{"formula": "gaseous TeBr3", "case": "name: tellurium tribromide", "xc": "ωB97X-D3(BJ)", "shortest Te-Br distance (center to ligand) [Å]": 2.437, "longest Te-Br distance (center to ligand) [Å]": 2.564, "smallest Br-Te-Br angle [degrees]": 92, "largest Br-Te-Br angle [degrees]": 148}